{"compound": "Ag5Ni2Sb2O10", "space_group": "C2/m", "method": "r²SCAN+U", "density [g cm⁻³]": 6.68, "energy above the lowest-energy combination of other phases [meV atom⁻¹]": 31}
{"compound": "PrSbTe", "space_group": "No. 129", "method": "DFT-r2SCAN", "density [g cm⁻³]": 7.02, "energy above the lowest-energy combination of other phases [meV atom⁻¹]": -94, "DOS at E_F [per eV per atom]": 0.15}
{"compound": "Mn4CoB2P", "space_group": "No. 140", "method": "DFT-r2SCAN", "density [g cm⁻³]": 6.77, "cohesive energy (E_coh) [eV/atom]": 4.65, "DOS at E_F [per eV per atom]": 0.32}
{"compound": "MgTa2O6", "space_group": "P42/mnm", "method": "DFT-r2SCAN", "density [g cm⁻³]": 7.81, "cohesive energy (E_coh) [eV/atom]": 6.99}